DFT results

Within r2SCAN meta-GGA, the (100) facet of NiCu (space group Pnma) (film thickness 10.5 Å) is found to have an electronic density of states near the Fermi level (within about 0.2 eV) of 0.713 states/eV per atom and a maximum atom-resolved spin moment of 0.912 μB.
Within DFT (PBEsol), a neutral vacant gold site (next to 5 In and 3 Sb) in Au4In3Sn3Sb2 (space group Cm) (supercell size: 36 atoms, reference: pure elements) is found to have a defect formation enthalpy ΔHf of 0.9 eV.
Cadmium incorporated on the copper sublattice (4-fold site) in Cu5ZnO8 (space group I-4m2) (site fraction 1/10) was studied in r2SCAN meta-GGA, where its maximum atom-resolved spin moment equals 0.924 μB.
The (110) facet of TaNi2Al (space group Fm-3m) (film thickness 10.5 Å) was studied in HSE06 hybrid DFT, where its calculated bandgap energy equals 0.0 eV. When bulk TaNi2Al (Heusler, Fm-3m) is measured, the band gap is 0 eV (a metal, no gap).
Within r²SCAN+rVV10, a neutral gallium-on-aluminum antisite (next to 2 P and 2 Sb) in ordered Ga0.6Al0.4P0.8Sb0.2 (space group Imm2) (supercell size: 50 atoms, reference: pure elements) is found to have a defect formation enthalpy ΔHf of 0.2 eV.
Within DFT (PBEsol), neutral interstitial helium in La3Te4 (space group I-43d) (28-atom cell, Te-rich growth conditions) is found to have a defect formation enthalpy ΔHf of 1.3 eV.
Mn2CoPd8 (space group C2/m) was studied in DFT (PBEsol) (remark: doubtful), where its electronic density of states near the Fermi level (within about 0.4 eV) equals 1.056 states/eV per atom, its spin polarization near the Fermi level equals -2.49 % and its maximum atom-resolved spin moment equals 3.723 μB.
ordered In0.25Ga0.25Al0.5P0.5Sb0.5 (space group Cm) was studied in r²SCAN+SOC (remark: doubtful: the gap is so narrow that the bands may be inverted), where its direction-averaged hole mass mh (harmonic mean) equals 0.327 m0.
Within r2SCAN meta-GGA, the (101) facet of Mg4Au5Al (space group P4/mmm) (film thickness 12.7 Å) is found to have a surface energy γ of 1.1 J/m^2.
Within r²SCAN+SOC, Sc5BiTe4 (space group Immm) is found to have an electronic density of states near the Fermi level (within about 0.4 eV) of 0.727 states/eV per atom.
Within HSE06 hybrid DFT, Ru2OsP12 (space group P1) is found to have a photon energy at which the absorption coefficient reaches 10 μm⁻¹ of 2.531 eV, a reflectance (589 nm) of 38.14 %, a refractive index at 589 nm of 4.230, an extinction coefficient κ (λ = 589 nm) of 0.013, a refractive index at 193 nm of 2.574 and an extinction coefficient κ (λ = 193 nm) of 3.044.
The (101) facet of Hf3Zn2 (space group P4/mmm) (film thickness 6.3 Å) was studied in HISS, where its calculated bandgap energy equals 0.0 eV.
ordered IrIn0.2Ga0.8 (space group P4/mmm) was studied in SevenNet-0 (machine-learned potential), where its bulk elastic modulus equals 196 GPa.
Within SevenNet-l3i5+D3(BJ) (machine-learned potential), RbNa2AsCl6 (space group R-3) is found to have a second-order elastic constant C44 of 5.80 GPa, a Γ-point frequency of the computational cell's topmost phonon branch of 260.7 cm^-1, a Poisson's ratio νH in the Hill approximation of 0.282, a longitudinal wave velocity of the polycrystalline aggregate of 3.206 km/s, a shear sound speed (polycrystalline) of 1.766 km/s and a Debye temperature (elastic) of 188.4 K.
Ni6Sb (space group P4/mmm) was studied in r2SCAN meta-GGA, where its length of lattice vector a equals 3.494 Å and its lattice parameter c equals 7.236 Å.
Hf substituting for Zr in ZrNi2Si2 (space group I4/mmm) (1 in 5) was studied in AM05, where its electronic density of states near the Fermi level (within about 0.4 eV) equals 0.599 states/eV per atom.